| crystal | case | theory | remark | result |
|---|---|---|---|---|
| amorphous Si3N4 film surface with NH2 and NH site densities of 4.3 and 4.3 nm⁻², respectively | reaction N-H* + MoO2Cl2 → N-MoO2Cl* + HCl at a full inhibitor layer of benzoic acid (bound by PhCOOH + NH2* → C7H5O2* + NH3; 4.3 per nm²), 1.16 nm² cell | r2SCAN+rVV10 | an unconfirmed saddle; one patch of a glass that a learned potential made; the slab has a lower form | reacting H–Cl bond distance at the saddle point 1.42 Å; reacting Mo–N bond distance at the saddle point 1.98 Å; reacting N–H bond distance at the saddle point 1.52 Å; reacting Mo–Cl bond distance at the saddle point 2.70 Å |
| amorphous SiO2 with 4.1 OH/nm² | reaction O-H* + MoCl5 → O-MoCl4* + HCl at a full inhibitor layer of acetic acid (bound by AcOH + OH* → C2H3O2* + H2O; 3.4 per nm²), less one molecule per cell,, 1.45 nm² cell | r2SCAN+rVV10 | one patch of a glass that a learned potential made; the slab has a lower form | reacting H–Cl bond distance at the saddle point 1.45 Å; reacting Mo–O bond distance at the saddle point 2.04 Å; reacting O–H bond distance at the saddle point 1.38 Å; reacting Mo–Cl bond distance at the saddle point 2.74 Å |
| amorphous Al2O3 with 7.2 OH per nm² | reaction O-H* + MoO2Cl2 → O-MoO2Cl* + HCl at a full inhibitor layer of acetylacetone (enol) (bound by Hacac + OH* → C5H7O2* + H2O; 3.6 per nm²), less one molecule per cell,, 1.11 nm² cell | r2SCAN+rVV10 | one patch of a glass that a learned potential made; the slab has a lower form | reacting H–Cl bond distance at the saddle point 1.66 Å; reacting Mo–O bond distance at the saddle point 1.90 Å; reacting O–H bond distance at the saddle point 1.09 Å; reacting Mo–Cl bond distance at the saddle point 3.19 Å |
| bare Pt(111) slab | reaction [C2H4O]H* + MoO2Cl2 → [C2H4O]MoO2Cl* + HCl at a full inhibitor layer of ethanol (bound by EtOH → C2H5O* + ½ H2; 4.2 per nm²), less one molecule per cell,, 1.67 nm² cell | r2SCAN+rVV10 | an unconfirmed saddle | reacting H–Cl bond distance at the saddle point 1.47 Å; reacting Mo–O bond distance at the saddle point 2.03 Å; reacting O–H bond distance at the saddle point 1.31 Å; reacting Mo–Cl bond distance at the saddle point 2.88 Å |
| amorphous HfO2 with 6.7 OH/nm² | reaction O-H* + MoO2Cl2 → O-MoO2Cl* + HCl at a full inhibitor layer of butanethiol (bound by BuSH + OH* → C4H9S* + H2O; 3.3 per nm²), less one molecule per cell,, 1.19 nm² cell | r2SCAN+rVV10 | one patch of a glass that a learned potential made | reacting H–Cl bond distance at the saddle point 1.74 Å; reacting Mo–O bond distance at the saddle point 1.93 Å; reacting O–H bond distance at the saddle point 1.06 Å; reacting Mo–Cl bond distance at the saddle point 3.19 Å |